## Ba2GeTe [Cmcm]
r2SCAN+rVV10, from the optical spectrum results
Drude plasma frequency: 1.51 eV

## BiGaO3 [R3c]
PBEsol, for one domain at 0 K results
absolute value of the piezoelectric charge constant d33 along the c axis: 15.7 pC/N